DFT-PBEsol predicts that WGeSi (100) (C2/m) (4.1 Å slab) has a specific surface energy of 2.04 J/m^2. DFT-PBE predicts that ordered PbSe0.6Te0.4 (100) (C2/m) (19.4 Å slab) has a specific surface energy of 0.33 J/m^2. DFT (r2SCAN) predicts that the (11-20) surface of ScCu2GaO4 (P-3m1) (6.2 Å film) has a specific surface energy of 1.03 J/m^2. DFT-PBEsol gives TiHfCN (11-20) (R-3m) (4.7 Å slab) a specific surface energy of 3.55 J/m^2. DFT-PBEsol predicts that PtAu (101) (P4/mmm) (9.1 Å slab) has a specific surface energy of 1.61 J/m^2. RPBE predicts that ordered PbS0.5Se0.5 (11-20) (R-3m) (8.6 Å slab) (remark: doubtful: it includes the strain energy of another functional's geometry) has a specific surface energy of 0.11 J/m^2. MACE-MPA-0 (machine-learned potential) gives rhombohedral LaGaO3 (11-20) (8.3 Å slab) a specific surface energy of 0.95 J/m^2. DFT-PBE predicts that ordered Nb0.5Ta0.5C (110) (P4/mmm) (6.7 Å slab) has a specific surface energy of 1.51 J/m^2.